Simulation summary

Q: What does rev-vdW-DF2 give for the band of the umbrella of CH3 bonded to N (mixed with the antisymmetric deformation of CH3 bonded to Si; 2 modes per cell) at the reacting site before the step O-H* + O-SiMe2(NMe2)* → (O)2SiMe2* + HNMe2 (earlier: SiMe2(NMe2)2 binds at O-H and loses NMe2 as HNMe2) on amorphous SiO2 with 4.1 OH per nm² (1.5 nm² cell) (remark: not checked against measurements; one small patch, and a learned potential made the glass)?
A: The infrared intensity (per cell, field normal to the surface) is 0.4 km/mol.

Q: What does PBEsol give for the band of the Si-H stretch of SiH bonded to three Si (one mode per cell) at the reacting site after the step PH3(g) → PH2* + H* (at two neighbouring top atoms (bare Si and bare Si)) on H/Si(111) (H-capped everywhere but the reacting site) (A_cell = 1.2 nm²) (remark: not checked against measurements; the product may have lower forms; rough, from few k-points)?
A: The infrared intensity (per cell, summed over both in-plane directions) is 0.2 km/mol.